Y2Sc3In2N7 (R3m), -1.5% biaxial strain in the (0001) plane by PET-OMat-S (machine-learned potential) -> ΔE vs. the undeformed cell 7.223 meV per atom, average in-plane stress (tensile positive) -6.151 GPa
Ba2Tl2O5 (Ima2), -1.2% biaxial strain in the (001) plane by GGA-PBEsol -> ΔE vs. the undeformed cell 2.239 meV per atom, average in-plane stress (tensile positive) -1.686 GPa
half-Heusler PtSnZr, uniaxially strained by +3% along [001] by r²SCAN -> ΔE vs. the undeformed cell 9.201 meV per atom, σ (uniaxial, tension positive) 4.513 GPa
monoclinic HfO2 (P21/c), +1.5% shear strain between [100] and [010] by GGA-PBEsol -> ΔE vs. the undeformed cell 1.128 meV per atom, shear component of the stress tensor 2.107 GPa
orthorhombic LaScO3 (Pnma), +2.4% uniaxial strain along [010], other dimensions held by r2SCAN+D3(BJ)-ATM -> ΔE vs. the undeformed cell 6.110 meV per atom, σ (uniaxial, tension positive) 5.929 GPa
Cs2I4Se (No. 139), +2.4% biaxial strain parallel to (001) by r2SCAN+D3(BJ) -> ΔE vs. the undeformed cell 2.404 meV per atom, average in-plane stress (tensile positive) 0.306 GPa
ordered Mg0.4Zn0.6O (No. 119), (001) plane strained biaxially by -3%, remaining dimensions unchanged by rigid-ion Morse (force field) -> ΔE vs. the undeformed cell 20.66 meV per atom, average in-plane stress (tensile positive) -10.02 GPa
BeSe2Zn (No. 115), uniaxially strained by -2% along [001] by GGA-PBEsol -> ΔE vs. the undeformed cell 1.835 meV per atom, σ (uniaxial, tension positive) -1.365 GPa
Cs2Pd2PtSe4 (No. 69), (010) plane strained biaxially by +1.5%, remaining dimensions unchanged by r²SCAN -> ΔE vs. the undeformed cell 1.783 meV per atom, average in-plane stress (tensile positive) 0.618 GPa
LaLu3N2Se2F2 (Cm), -1% biaxial strain in the (010) plane by r²SCAN -> ΔE vs. the undeformed cell 1.713 meV per atom, average in-plane stress (tensile positive) -1.480 GPa
ordered Ge0.125Si0.875 (No. 115), +3% biaxial strain parallel to (001) by PET-OMat-S (machine-learned potential) -> ΔE vs. the undeformed cell 17.47 meV per atom, average in-plane stress (tensile positive) 4.279 GPa
cubic BaMoO3, uniaxially strained by -2% along [111] by PET-OMAD-S (machine-learned potential) -> ΔE vs. the undeformed cell 3.358 meV per atom, σ (uniaxial, tension positive) -4.172 GPa
O6ScTaZr (No. 102), -1.2% biaxial strain parallel to (001) by MACE-MPA-0+D3(BJ) (machine-learned potential) -> ΔE vs. the undeformed cell 3.862 meV per atom, average in-plane stress (tensile positive) -4.218 GPa
CaCl2Hg (No. 166), +2.25% [0001]/[11-20] shear strain by r2SCAN+SOC -> ΔE vs. the undeformed cell 0.106 meV per atom, shear component of the stress tensor 0.046 GPa
wolframite-type InO4V, (100) plane strained biaxially by +1.5%, remaining dimensions unchanged by PET-OMat-S (machine-learned potential) -> ΔE vs. the undeformed cell 5.551 meV per atom, average in-plane stress (tensile positive) 4.982 GPa
zinc-blende SiGe (F-43m), +1.5% biaxial strain in the (111) plane, other dimensions held by SevenNet-l3i5 (machine-learned potential) -> ΔE vs. the undeformed cell 5.514 meV per atom, average in-plane stress (tensile positive) 2.585 GPa
InMn (No. 191), uniaxially strained by +2% along [11-20] by SevenNet-0 (machine-learned potential) -> ΔE vs. the undeformed cell 2.105 meV per atom, σ (uniaxial, tension positive) 1.694 GPa
tetragonal Si2Y, uniaxially strained by +3% along [100] by PET-OMat-S (machine-learned potential) -> ΔE vs. the undeformed cell 1.968 meV per atom, σ (uniaxial, tension positive) 1.195 GPa
AlGa2P3 (No. 156), +2% biaxial strain parallel to (0001) by r²SCAN -> ΔE vs. the undeformed cell 9.803 meV per atom, average in-plane stress (tensile positive) 3.853 GPa
F6HgLi2Mg (No. 146), uniaxially strained by +1% along [0001] by MACE-MPA-0 (machine-learned potential) -> ΔE vs. the undeformed cell 0.225 meV per atom, σ (uniaxial, tension positive) 0.597 GPa
cubic CaF2, +3% biaxial strain parallel to (110) by N12 -> ΔE vs. the undeformed cell 8.653 meV per atom, average in-plane stress (tensile positive) 3.978 GPa
AsGaInSb (No. 99), -0.75% biaxial strain parallel to (001) by SevenNet-0 (machine-learned potential) -> ΔE vs. the undeformed cell 0.248 meV per atom, average in-plane stress (tensile positive) -0.155 GPa
ordered AlP0.6Sb0.4 (No. 160), -3% biaxial strain parallel to (10-10) by r²SCAN -> ΔE vs. the undeformed cell 20.93 meV per atom, average in-plane stress (tensile positive) -4.809 GPa
As4Ge2K3Rb (No. 8), uniaxially strained by +1% along [100] by r²SCAN -> ΔE vs. the undeformed cell 0.306 meV per atom, σ (uniaxial, tension positive) 0.312 GPa
GaAl3As4 (P-43m), -1.5% biaxial strain in the (001) plane by r²SCAN -> ΔE vs. the undeformed cell 4.060 meV per atom, average in-plane stress (tensile positive) -1.906 GPa
cubic GaN, uniaxially strained by +0.75% along [111] by GFN1-xTB (tight binding) -> ΔE vs. the undeformed cell 0.388 meV per atom, σ (uniaxial, tension positive) 1.259 GPa
BeTe2Zn (No. 115), uniaxial ε_[110] = +1.6%, ε⊥ = 0 by PET-OMat-S (machine-learned potential) -> ΔE vs. the undeformed cell 1.612 meV per atom, σ (uniaxial, tension positive) 1.214 GPa
Li2STe3Tl2 (No. 5), +0.5% biaxial strain parallel to (001) by MACE-MPA-0 (machine-learned potential) -> ΔE vs. the undeformed cell 0.163 meV per atom, average in-plane stress (tensile positive) 0.166 GPa
Al3As5BGa (No. 160), +1.5% biaxial strain parallel to (0001) by GFN1-xTB (tight binding) -> ΔE vs. the undeformed cell 4.153 meV per atom, average in-plane stress (tensile positive) 2.125 GPa
B2NP (P-4m2), +2% biaxial strain in the (001) plane, other dimensions held by r²SCAN -> ΔE vs. the undeformed cell 11.41 meV per atom, average in-plane stress (tensile positive) 10.41 GPa
Sr6Ca2N4Se (R3m), +0.8% biaxial strain in the (0001) plane by r2SCAN+D4 -> ΔE vs. the undeformed cell 0.822 meV per atom, average in-plane stress (tensile positive) 0.610 GPa
B2 PdAl (Pm-3m), +1.2% biaxial strain in the (001) plane by HISS (remark: doubtful: the k-mesh, or the interpolation on it, may be too coarse) -> ΔE vs. the undeformed cell 2.991 meV per atom, average in-plane stress (tensile positive) 2.694 GPa